Simulation summary

We ran transition-state theory on HSE06//r2SCAN+rVV10 with r2SCAN+rVV10's prefactor on a lone palladium adatom on a hexagonal BN monolayer (remark: the same calculation in r2SCAN+rVV10 missed its lab check on barriers) and found that its rate per path of hopping in the easiest direction (25 °C) is 4.6e+09 s⁻¹, its rate per path of hopping in the easiest direction (100 °C) is 1.5e+10 s⁻¹ and its rate per path of hopping in the easiest direction (250 °C) is 5.4e+10 s⁻¹.
When an ordered monolayer of the carboxylic acid C8H8O2 (R-COOH → RCOO* + H*, R = benzyl, H* on a surface anion) on bare Cu2O(111) (3.23 molecules per nm², 1 per cell) is calculated with r2SCAN+rVV10 on rev-vdW-DF2 geometries (remark: this kind of calculation missed its lab check; such changes were mostly too negative; a non-stoichiometric surface may be more stable; protons moved, so the layer isn't quite the equation's product; includes a rearrangement of the surface), the change in work function on coating (the step in the vacuum level, with no band bending) is -1.18 eV.
We ran r2SCAN+rVV10//rev-vdW-DF2 on CH3 adsorbed on Al-terminated γ-TiAl(110) precovered with 17.5 F per nm² (1.37 nm² cell) (remark: the same calculation in rev-vdW-DF2 missed its lab check on clean surfaces; the surface itself rearranges; the layer rearranges into a lower form than its reference; the layer has a lower arrangement that the search missed; the search may have missed a lower arrangement of the layer; may include a further rebuilding of the surface; the slab's lower magnetic state isn't used) and found that its adsorption energy (negative if bound) is -2.49 eV and its change in adsorption energy from the clean surface (positive if weaker) is -0.80 eV.
We ran DD-r2SCAN on a Na-for-Ga substitution in cubic GaAs (in its lowest form at each charge) and found that its lowest principal value of the elastic dipole (positive if it expands the crystal) (charge -1, Fermi level at the valence band top) is 4.3 eV, its middle principal value of the elastic dipole (positive if it expands the crystal) (charge -1, Fermi level at the valence band top) is 7.0 eV and its highest principal value of the elastic dipole (positive if it expands the crystal) (charge -1, Fermi level at the valence band top) is 7.0 eV.
When a pair made of Ge at a substitutional site and Se at a substitutional site in diamond cubic Si (charge +1, spin 1/2, about C3v symmetry, nucleus: Si with 4 Si at 2.35 to 2.36 Å, 5.78 Å from the atom with the most spin, mean of 3 alike) is calculated with HSE06 (remark: probably depends on the cell's size; the isotropic part lacks core polarization), the principal ²⁹Si hyperfine value (smallest in size) is -16.0 MHz, the principal ²⁹Si hyperfine value (middle in size) is -16.1 MHz and the principal ²⁹Si hyperfine value (largest in size) is -17.7 MHz.
We ran r2SCAN on a pair made of a Sc-for-Si substitution and the C vacancy in 4H-SiC (4H polytype, charge +1, on the C site with 4 Si at 1.88 to 1.90 Å and the Si site with 4 C at 1.88 to 1.89 Å, atom: Sc with 4 C at 2.12 to 2.90 Å, part of the defect) (remark: the vacancy's electrons may be shared out unevenly) and found that its Bader charge of Sc (ground state) is 1.67 e.
We ran rev-vdW-DF2 on r2SCAN+rVV10 geometries on the reaction Si-H + H2S → Si-SH + H2 of one molecule with one Si-H bond in amorphous H12Si108 (a-Si:H, 10 at.% H) (at one 1.5 Å bond picked for a low transition state, with the attacked Si bonded to 1 H and 3 Si, and the leaving H to 1 Si) (remark: barely checked against measurements; a learned potential made the glass; some cells of the glass have a lower form; probably about 0.2 eV too low, to judge by coupled cluster on molecules; the highest of 3 saddles; a higher saddle may lie on the way; the gap nearly closes, so one determinant may be unreliable) and found that its transition-state energy (relative to the free gas and the empty glass) is 0.35 eV.
We ran LAK on r2SCAN geometries on an H atom (of a hydroxyl; nearest O at 0.984 and 1.98 Å; its O has Ga at 1.93 Å (which has 5 O), In at 2.34 Å (6 O), In at 2.40 Å (5 O)) at interstitial H (charge -1; as a hydroxyl; nearest metals Ga at 2.4 Å, In at 2.5 Å, In at 2.7 Å, In at 2.9 Å and In at 3.0 Å) in amorphous In-Ga oxide (In:Ga = 2:1) (remark: such values missed their lab check, which had only other elements; a learned potential made the glass; the structure isn't a minimum in HSE06; it may ionize in a larger cell; metals trap two of the electrons, and in HSE06 such forms are almost never as stable as charge +1) and found that its quadrupole coupling C_Q of ²H is 0.236 MHz and its field-gradient asymmetry η is 0.04.
When Sc on Ce's site in ceria (CeO2) [Fm-3m] (net spin 1 μB at charge 0 and 0 μB at charge -1) is calculated with HISS + one-dimensional multiphonon theory with HSE06 coupling (remark: the carrier changes its orbital on the way; from an extrapolated curve; near or past the s-wave limit, so it only shows fast capture; such values missed their lab check badly, and real capture can be far faster), the direct multiphonon capture cross-section at 300 K (hole capture at charge -1) is 1e-13 cm².
When a free-standing 0.43 nm diameter [100] nanowire of TaN [Fm-3m] (6 atoms per repeat, as Ta3N3) is calculated with PBEsol on rescaled r2SCAN geometries (remark: not checked against measurements), the excess energy over the bulk crystal (0 K) is 1.398 eV/atom and the excess energy per nominal surface area (0 K) is 2.29 J/m².
We ran r2SCAN on La at a substitutional site in cubic W [Pm-3n] (the lowest of the inequivalent sites) (remark: not checked against measurements) and found that its solution energy (against bulk La) is 4.91 eV.
When C diffusion along the coincidence interface of Mo(110) with two sheets of graphene (matched at 16:22 surface cells, rotated by 6.2°, graphene strained by -0.1% and -2.6%) is calculated with r2SCAN+rVV10 (remark: the same calculation in r2SCAN missed its lab check; an idealized interface), the energy of the substitutional C above the most stable state of C there is 1.14 eV.
When the C interstitial near the SiO2/4H-SiC(1-100) interface (5.1 Å into the amorphous SiO2 from interface 2, bonded to 1 O + 1 Si at charge +2, bonded to 1 O + 2 Si at charge -2) is calculated with HSE06 (remark: one site in one model; its depth differs with its charge), the net spin moment (charge state -1) is 1 μB, the length of the C atom's shortest bond, to O (charge state -1) is 1.333 Å, the intrinsic atomic orbital (IAO) charge of the C atom (charge state -1) is -0.50 e and the largest Hirshfeld spin of one atom, on C (charge state -1) is 0.49 μB.
We ran r2SCAN ΔSCF on r2SCAN+rVV10 geometries on a Mo atom (bonded to O and 4 Cl, and to F of the surface) of intact adsorbed MoOCl4 on HfO2(-111) (monoclinic, fluorinated, F coverage 18.3 nm⁻²) (coverage 0.76 per nm²) (remark: its lab check passed, but had no case like this; the surface is metastable, as it has a lower form; its calibration, in a metal, may not carry over; functionals disagree widely; less sure for a transition metal in a compound) and found that its core-level Mo 3d5/2 binding energy (from the vacuum level of the adsorbate-free surface, calibrated to one measured line) is 239.12 eV.
When the reaction SiH3Cl* → SiH2Cl* + H* on Si-terminated MnP-type RhSi(011) (axes b < a < c) precovered with 8.8 Cl per nm² (1.58 nm² cell) is calculated with harmonic transition-state theory on rev-vdW-DF2 (remark: this method missed its lab check on clean surfaces' barriers), the log10 of the forward rate constant in s⁻¹ (200 °C) is 5.4, the log10 of the forward rate constant in s⁻¹ (300 °C) is 6.3, the log10 of the forward rate constant in s⁻¹ (400 °C) is 7.0 and the log10 of the reaction probability per collision from the gas (300 °C, if the layer doesn't block it) is -7.0.
When the reaction MoO2(acac)2* → MoO(acac)2* + O* on Mo(110) precovered with 9.1 O per nm² (1.75 nm² cell, acac: acetylacetonate) is calculated with rev-vdW-DF2 (remark: this method missed its lab check on clean surfaces' barriers; the saddle is mainly another motion than the bond's breaking; it binds differently on the clean surface), the energy of the transition state less that on the clean surface, both relative to the gas is 1.16 eV.